[DFT-LDA] Ca6MoWO12 [R-3] (remark: doubtful: it includes the strain energy of another functional's geometry): enthalpy of mixing ΔH_mix from the R-3 end members Ca3MoO6 and Ca3WO6 = 1.230 meV per atom